First-principles data

With r2SCAN meta-GGA, we obtain for silicon-site germanium in Sc3SiC (#221) (1 out of 8) a lattice parameter along the a axis of 4.420 angstrom, an average bond length at the dopant site (12 nearest neighbors) of 3.142 angstrom and a volumetric strain based on volume per atom of 0.125 %. Calculations on the (11-20) facet of zinc hexafluorotitanate (ZnTiF6) (#148) (13.3 Å thick film) with r2SCAN meta-GGA yield a computed smallest direct gap of 2.508 eV. Calculations on gallium-site aluminum (10-fold site) in BaZn2Ga6 (#123) (1 out of 24) with DFT (PBEsol) yield a substitution energy E_sub of -0.05 eV. With HSE06 hybrid DFT, we obtain for niobium-site tin in TiNb2Mo (#225) (1 out of 32) a substitution energy E_sub of -1.38 eV. Calculations on cadmium-site iron in chalcopyrite cadmium silicon arsenide (1 out of 8) with r2SCAN meta-GGA yield a total spin moment ms of the cell of 4 μB and a largest local magnetic moment (spin contribution) of 3.339 μB. Calculations on germanium-site antimony (site 1 of 2) in CdSnGe2O7 (#74) (1 out of 8) with r2SCAN meta-GGA yield a lattice parameter along the a axis of 6.764 angstrom, a b-axis length of 7.104 angstrom, a c-axis length of 9.949 angstrom, an average bond length at the dopant site (6 nearest neighbors) of 1.994 angstrom and a volumetric strain based on volume per atom of 2.822 %. Calculations on the (100) facet of TiNb2B2 (#127) (12.2 Å thick film) with DFT (PBEsol) yield a work function φ of 3.71 eV. Calculations on IrSnS4 (#12) with r2SCAN+D3(BJ) yield an atomic volume of 20.3 Å³/atom. Calculations on a neutral Te interstitial in CdGeTeO6 (P312) (27-atom cell) with r2SCAN0 yield a computed widest band gap in the vicinity of the Fermi level of 4.046 eV and a computed gap between the highest occupied and lowest unoccupied levels of 4.046 eV. With MACE-MPA-0 (machine-learned potential), we obtain for cobalt-site iron (site 1 of 3) in TiRu2IrCo4 (#12) (1 out of 16) a substitution energy E_sub of 0.04 eV. Calculations on BaAuZn2Ge (#107) with r2SCAN+SOC yield a near-Fermi-level density of states (DOS, window half-width ≈ 0.4 eV) of 0.358 states/eV per atom. With PET-OMat-S (machine-learned potential), we obtain for the (110) facet of Ta2VW3 (#123) (4.5 Å thick film) a surface energy per unit area of 2.68 J/m2. With DFT-LDA, we obtain for the (11-20) facet of TiCrAlC (#187) (4.4 Å thick film) (remark: doubtful: it includes the strain energy of another functional's geometry) a surface energy per unit area of 2.71 J/m2. Calculations on a freestanding sheet of Bi5SbS2Te7 (#8) (1-layer) with r2SCAN+D3(BJ) yield a cleavage energy Ecl of 0.30 J/m2. Calculations on Sc4BBi2 (I4/mmm) with r2SCAN meta-GGA yield a lattice parameter along the a axis of 4.606 angstrom and a c-axis length of 15.10 angstrom. Calculations on NaLiCaMgBr6 (#146) with OFR2 (remark: doubtful: it includes the strain energy of another functional's geometry) yield an energy of mixing ΔE_mix (reference states: Li2CaMgBr6 and Na2CaMgBr6, both in space group R3) of 7.332 meV atom⁻¹.